Calculated properties

Task: estimate the r2SCAN meta-GGA result for beta-C2S (P2_1/c).
Answer: E_f -3.31 eV/atom
Experiment gives it a formation enthalpy of -3.339 eV/atom (β (larnite), 298.15 K).

Task: estimate the r2SCAN meta-GGA result for NbRuO4 (I4_1md).
Answer: E_f -2.13 eV/atom